Simulation summary

[SCAN+rVV10] potassium barium phosphide KBaP (No. 216): median energy of the optical transitions = 3.872 eV